Computed values

ωB97M-V//ωB97X-D3(BJ) predicts that the gas-phase dissociative ionization e⁻ + PtH → Pt⁺ + H + 2 e⁻ (remark: not checked against measurements) has a thermodynamic threshold energy at 0 K of 12.09 eV. PBE0-D3(BJ)//ωB97X-D3(BJ) gives the gas-phase dissociative ionization e⁻ + Mo(cod) → Mo⁺ + cod + 2 e⁻ (cod: 1,5-cyclooctadiene) (remark: not checked against measurements) a thermodynamic threshold energy at 0 K of 8.96 eV. PBE0-D3(BJ)//ωB97X-D3(BJ) gives the electron-induced loss of a singly charged hydrogen cation from gas-phase PH(NH$_{2}$) leaving neutral P(NH$_{2}$) and 2 free electrons (remark: not checked against measurements; a structure keeps a stray imaginary mode; a ground state's spin is unsure) a thermodynamic threshold energy at 0 K of 16.79 eV. B2GP-PLYP-D3(BJ)//ωB97X-D3(BJ) gives the gas-phase dissociative ionization e⁻ + AlBr3(OMe2) → AlBr3 + Me2O⁺ + 2 e⁻ (remark: not checked against measurements) a thermodynamic threshold energy at 0 K of 11.20 eV. PBE0-D3(BJ)//ωB97X-D3(BJ) predicts that the gas-phase ion-pair formation e⁻ + InMe(SMe) → In(SMe)⁺ + CH3⁻ + e⁻ (remark: not checked against measurements) has a thermodynamic threshold energy at 0 K of 8.77 eV. PBE0-D3(BJ)//ωB97X-D3(BJ) gives the reaction Ni(C$_{2}$H$_{4}$)(g) + e⁻ → Ni⁻(g) + C$_{2}$H$_{4}$(g) (remark: not checked against measurements) a thermodynamic threshold energy at 0 K of 0.03 eV. PBE0-D3(BJ)//ωB97X-D3(BJ) gives PH⁺ formation from gas-phase PHCl (e⁻ + PHCl → PH⁺ + Cl + 2e⁻) (remark: not checked against measurements) a thermodynamic threshold energy at 0 K of 13.63 eV. CCSD(T)//ωB97X-D3(BJ) predicts that the ReOF$_{2}$⁻ + F dissociation channel of electron attachment to an isolated ReOF$_{3}$ molecule (remark: not checked against measurements; a ground state's spin is unsure) has a thermodynamic threshold energy at 0 K of 2.32 eV. CCSD(T)//ωB97X-D3(BJ) predicts that the gas-phase dissociative ionization e⁻ + Mg(OH)(OEt) → Mg(OH) + OEt⁺ (rearranged) + 2 e⁻ (remark: not checked against measurements) has a thermodynamic threshold energy at 0 K of 10.47 eV. ωB97M-V//ωB97X-D3(BJ) gives the gas-phase dissociative electron attachment e⁻ + IrCp(thf) → Ir(thf)⁻ (as loosely held pieces) + Cp (thf: tetrahydrofuran) (remark: not checked against measurements; a ground state's spin is unsure) a thermodynamic threshold energy at 0 K of 2.34 eV. r2SCAN-D4//ωB97X-D3(BJ) predicts that the gas-phase dissociative ionization e⁻ + SiOCl2 → SiOCl⁺ + Cl + 2 e⁻ (remark: not checked against measurements) has a thermodynamic threshold energy at 0 K of 13.66 eV. ωB97M-V//ωB97X-D3(BJ) gives the electron-induced dipolar dissociation of gaseous MnBr(CO) into Br⁻ and Mn(CO)⁺ (remark: not checked against measurements) a thermodynamic threshold energy at 0 K of 7.16 eV. B2GP-PLYP-D3(BJ)//ωB97X-D3(BJ) gives the gas-phase dissociative ionization e⁻ + Ga(EtCp) → Ga⁺ + EtCp + 2 e⁻ (remark: not checked against measurements) a thermodynamic threshold energy at 0 K of 9.61 eV. ωB97M-V//ωB97X-D3(BJ) gives the gas-phase ion-pair formation e⁻ + GaMe(tBu) → Ga(tBu)⁺ + CH3⁻ + e⁻ (remark: not checked against measurements) a thermodynamic threshold energy at 0 K of 8.19 eV. ωB97M-V//ωB97X-D3(BJ) predicts that the gas-phase dissociative ionization e⁻ + GeMeBr3 → GeMeBr2⁺ + Br + 2 e⁻ (remark: not checked against measurements) has a thermodynamic threshold energy at 0 K of 10.74 eV. PBE0-D3(BJ)//ωB97X-D3(BJ) predicts that the reaction Co(CO)(NO)(N$_{2}$)(g) + e⁻ → Co(CO)(N$_{2}$)⁺(g) + NO⁻(g) + e⁻ (remark: not checked against measurements) has a thermodynamic threshold energy at 0 K of 8.22 eV. ωB97M-V//ωB97X-D3(BJ) predicts that the gas-phase dissociative electron attachment e⁻ + TiF2(OH) → TiF2⁻ + OH (remark: not checked against measurements) has a thermodynamic threshold energy at 0 K of 4.06 eV. B2GP-PLYP-D3(BJ)//ωB97X-D3(BJ) predicts that the gas-phase ion-pair formation e⁻ + Si(vinyl) → Si⁻ + C2H3⁺ + e⁻ (remark: not checked against measurements) has a thermodynamic threshold energy at 0 K of 10.73 eV. PBE0-D3(BJ)//ωB97X-D3(BJ) gives the gas-phase dissociative electron attachment e⁻ + SnCl3(dmae) → SnCl3 + dmae⁻ (dmae: 2-dimethylaminoethoxo) (remark: not checked against measurements) a thermodynamic threshold energy at 0 K of 1.86 eV. ωB97M-V//ωB97X-D3(BJ) gives the dissociation of an isolated MoO$_{2}$ClBr molecule into MoO$_{2}$Cl and Br⁻ upon capture of a free electron (remark: not checked against measurements) a thermodynamic threshold energy at 0 K of 0.16 eV. PBE0-D3(BJ)//ωB97X-D3(BJ) predicts that the gas-phase dissociative ionization e⁻ + Ru(C6H6)(chd) → Ru(C6H6) + chd⁺ + 2 e⁻ (chd: 1,3-cyclohexadiene) (remark: not checked against measurements; the double hybrid and the other functionals disagree) has a thermodynamic threshold energy at 0 K of 11.31 eV. ωB97M-V//ωB97X-D3(BJ) predicts that the gas-phase dissociative electron attachment e⁻ + AlCl(OEt) → AlCl + OEt⁻ (remark: not checked against measurements) has a thermodynamic threshold energy at 0 K of 1.01 eV. ωB97M-V//ωB97X-D3(BJ) gives the electron-induced loss of a singly charged iodine cation from gas-phase SnHI$_{2}$ leaving neutral SnHI and 2 free electrons (remark: not checked against measurements) a thermodynamic threshold energy at 0 K of 11.62 eV. r2SCAN-D4//ωB97X-D3(BJ) gives the gas-phase dissociative electron attachment e⁻ + CH3I → CH2I⁻ + H (remark: not checked against measurements) a thermodynamic threshold energy at 0 K of 3.13 eV. PBE0-D3(BJ)//ωB97X-D3(BJ) gives the gas-phase ion-pair formation e⁻ + Si(NEtMe)(OMe)3 → Si(NEtMe)(OMe)2⁺ + OCH3⁻ + e⁻ (remark: not checked against measurements) a thermodynamic threshold energy at 0 K of 9.22 eV. PBE0-D3(BJ)//ωB97X-D3(BJ) predicts that Ir(CO)$_{2}$⁺ formation from gas-phase IrBr(CO)$_{2}$ (e⁻ + IrBr(CO)$_{2}$ → Ir(CO)$_{2}$⁺ + Br + 2e⁻) (remark: not checked against measurements; a ground state's spin is unsure) has a thermodynamic threshold energy at 0 K of 11.94 eV. r2SCAN-D4//ωB97X-D3(BJ) predicts that the gas-phase ion-pair formation e⁻ + IrCp(CNMe) → IrCp⁺ + CNMe⁻ (as loosely held pieces) + e⁻ (CNMe: methyl isocyanide) (remark: not checked against measurements; a ground state's spin is unsure) has a thermodynamic threshold energy at 0 K of 9.93 eV. B2GP-PLYP-D3(BJ)//ωB97X-D3(BJ) gives the gas-phase dissociative electron attachment e⁻ + BCl2(Me-amd) → BCl(Me-amd)⁻ + Cl (Me-amd: N,N'-dimethylacetamidinato) (remark: not checked against measurements) a thermodynamic threshold energy at 0 K of 3.95 eV. B2GP-PLYP-D3(BJ)//ωB97X-D3(BJ) predicts that the dissociation of an isolated TiOI$_{2}$ molecule into TiOI and I⁻ upon capture of a free electron (remark: not checked against measurements) has a thermodynamic threshold energy at 0 K of 0.39 eV. PBE0-D3(BJ)//ωB97X-D3(BJ) predicts that the electron-induced loss of a singly charged bromine cation from gas-phase SbHBr leaving neutral SbH and 2 free electrons (remark: not checked against measurements) has a thermodynamic threshold energy at 0 K of 14.44 eV. B2GP-PLYP-D3(BJ)//ωB97X-D3(BJ) predicts that CuCl⁻ formation from gaseous CuCl(OH$_{2}$) by electron-induced dipolar dissociation with loss of H$_{2}$O⁺ (remark: not checked against measurements) has a thermodynamic threshold energy at 0 K of 12.38 eV. r2SCAN-D4//ωB97X-D3(BJ) gives the gas-phase ion-pair formation e⁻ + Ag(Me-amd) → Ag⁺ + Me-amd⁻ + e⁻ (Me-amd: N,N'-dimethylacetamidinato) (remark: not checked against measurements) a thermodynamic threshold energy at 0 K of 8.00 eV.